Calculated properties

| Formula | Case | Functional | Remark | Infrared intensity per cell for polarization perpendicular to the surface [km/mol] |
|---|---|---|---|---|
| Cl:Si(001)-2×1 | band of the Ge-Cl stretch of Cl bonded to Ge (one mode per cell) at the reacting site before the step GeH4(g) + Cl* → GeH3* + HCl(g) (at a surface Ge atom next to Si), 2.4 nm² per periodic cell | r2SCAN+rVV10 | not checked against measurements; this method's intensities are noisy on Si and Ge, and weak ones by twofold or more | 8.2 |
| (101)-oriented alpha-cristobalite SiO2 with 4.9 Q3 Si-OH surface sites per nm² | band of the C-H stretch of CH bonded to two C (5 modes per cell) at the reacting site after the step O-H* + SiPh(OMe)3 → O-SiPh(OMe)2* + MeOH, 1.6 nm² per periodic cell | r2SCAN+rVV10 | not checked against measurements; the product may have lower forms | 20 |
| β-Si3N4(0001) (NH2: 6.0 nm⁻², NH: 6.0 nm⁻²) | band of the bend of NH bonded to two Si (one mode per cell) at the reacting site before the step N-MoF5* + NH3 → N-MoF4(NH2)* + HF (earlier: MoF6 binds at N-H and loses F as HF; one surface proton had also moved), 1.5 nm² per periodic cell | DFT-PBEsol | not checked against measurements | 6.0 |